Si: silicon with 1 As, 1 F and 2 H added, and 2 Si removed, structure 75de4d by PBEsol => energy change from the start -0.46 eV
HfO2: monoclinic HfO2 with 2 O added, in charge state −2, structure 775022 by PBEsol => energy change from the start -0.09 eV
SiC: 4H-SiC with 1 B, 2 C and 1 O added, and 1 Si removed, in charge state −1, structure 9df885 by PBEsol => energy change from the start -0.42 eV